DFT results

formula  symmetry  system  measured  theory  remark  result
hexagonal La<sub>3</sub>RuPt<sub>2</sub>In<sub>3</sub>  P-62m, No. 189  -  -  DFT (LDA)  -  formation energy -0.8 eV/atom
trigonal TaNb<sub>2</sub>Ga<sub>2</sub>C<sub>2</sub> (0001) surface  P-3m1, No. 164  -  -  the study of adsorption in HSE06+D4 (starting from r2SCAN's structures)  -  CO adsorption energy (HSE06+D4) -1.02 eV
Mg2GeO4  Fd-3m  -  Mg2GeO4 (spinel, Fd-3m): optical gap = 5.1 eV (film, spectroscopic ellipsometry)  DFT (r2SCAN)  -  theoretical band-gap energy 4.1 eV
cubic BaLa<sub>3</sub>Cu<sub>4</sub>O<sub>12</sub>  Im-3, No. 204  -  -  DFT (r2SCAN)  -  formation energy -2.1 eV/atom
orthorhombic Hf<sub>3</sub>Sn<sub>7</sub>O<sub>20</sub> (1 0 0) surface  Cmmm, No. 65  -  -  DFT (r2SCAN)  -  surface energy γ 1.3 J m-2
Ba3CaMgSi2N6  Cc  gap: HSE06, wavelength: 589, thickness: 500  -  r2SCAN with independent particles and HSE06's gap, at 589 nm  -  n at 589 nm (for ħω < direct E<sub>g</sub>) 2.35; birefringence Δn at 589 nm for a photon energy below the direct gap 0.033
rhombohedral NaSbO<sub>3</sub>  R-3c, No. 167  -  NaSbO3 (ilmenite, R-3): band gap = 3.6 eV  hybrid DFT (HSE06)  -  theoretical minimum direct band gap 2.82 eV; theoretical E<sub>gap</sub> with SO coupling 2.82 eV
orthorhombic Ta<sub>2</sub>N<sub>3</sub>  Cmcm, No. 63  -  -  DFT (r2SCAN)  -  magnetic moment per atom 0.0 μ_B/atom
h-BN-type ZnO  -  -  ZnO (P63mc): density = 5.66 g/cm³ (300 K)  DFT (LDA)  -  ρ<sub>calc</sub> 6.21 g/cm^3; E<sub>compound</sub> − E<sub>competing</sub> phases 63 meV per atom
SrZnGe  P63/mmc  -  -  DFT (r2SCAN)  -  theoretical band-gap energy 0.0 eV
cubic LiNiSn  F-43m, No. 216  -  -  DFT (r2SCAN)  -  atomic volume 17 A^3/atom
Ba2Ga  Pnma  (111) surface  -  r2SCAN+rVV10  -  surface energy γ 0.5 J m-2
LaY2Ag3F12  P3  -  -  DFT (r2SCAN)  -  hole self-trapping energy 1.69 eV; hole polaron level above the VBM 3.43 eV
triclinic RbAlTiO<sub>4</sub>  P-1, No. 2  -  -  r2SCAN+rVV10  -  formation energy -3.1 eV/atom
hexagonal CoMn<sub>3</sub>MoN<sub>5</sub>  P6<sub>3</sub>mc, No. 186  -  -  DFT (r2SCAN)  -  formation energy -0.5 eV/atom
tetragonal TiW<sub>2</sub>Au (2 1 2) surface  P4<sub>2</sub>/mmc, No. 131  -  -  DFT (r2SCAN)  -  workfunction 4.3 eV
Zr7Ni8RuAs8  Pm  -  -  DFT (r2SCAN)  the magnetic order is undecided  magnetic moment per atom 0.0 μ_B/atom
orthorhombic CdBeTe<sub>2</sub>  Pna2<sub>1</sub>, No. 33  start: r²SCAN  -  GW (G₀W₀@r2SCAN)  -  theoretical band-gap energy 3.1 eV
rock-salt YSb  Fm-3m  -  density = 5.97 g/cm³ (cubic), cohesive energy = 911 kJ/mol (heats of formation)  r2SCAN+rVV10  -  ρ<sub>calc</sub> 5.92 g/cm^3; E<sub>compound</sub> − E<sub>competing</sub> phases -293 meV per atom; atomization energy per atom 4.97 eV/atom; N(E<sub>F</sub>) 0.11 per eV per atom
tetragonal Ag<sub>2</sub>CuTaS<sub>4</sub>  P-42m, No. 111  -  -  hybrid DFT (HSE06)  -  theoretical band-gap energy 2.8 eV
tetragonal Cs<sub>3</sub>W<sub>2</sub>Si<sub>2</sub>N<sub>8</sub> (1 1 2) surface  P-4m2, No. 115  -  -  DFT (r2SCAN)  -  workfunction 3.8 eV
tetragonal RuGaAl  P4/nmm, No. 129  -  -  DFT (r2SCAN)  -  shear modulus 124 GPa; Young's modulus E 304 GPa
monoclinic Sc<sub>2</sub>CrZrGe<sub>4</sub>Se<sub>12</sub>  C2, No. 5  -  -  r2SCAN+rVV10  -  formation energy -0.9 eV/atom
KBa7Sr7Gd(O2)16  P1  -  -  DFT (r2SCAN)  -  atomic volume 16 A^3/atom